DFT results

[HSE06] CaZn15Si8O40 [P1]: theoretical E_g = 4.43 eV